First-principles data

- amorphous InGaZnO4, O atom (bonded to 3 In and 1 Ga; 3.61 Å from the defect) at interstitial H (charge -1; as H on metal; nearest metals Zn at 1.6 Å, Zn at 1.8 Å, In at 2.7 Å, In at 2.7 Å and Zn at 3.2 Å): DFT (r2SCAN) (remark: not checked against measurements; a learned potential made the glass; usually not the lowest form at this charge; includes a lasting rearrangement of the glass; without the cell's charged background, about 0.2 eV higher per unit of positive charge; with the core hole its sign may differ) initial-state O 1s core-level binding energy shift relative to the O average in the defect-free film 0.02 eV, initial-state O 1s core-level binding energy shift relative to the same atom in the defect-free structure 0.03 eV
- gas-phase dissociation InMe2(OSiMe3)⁻ → InMe(OSiMe3)⁻ + CH3: ωB97M-V//ωB97X-D3(BJ) (remark: not checked against measurements) energy change on dissociation at 0 K 1.42 eV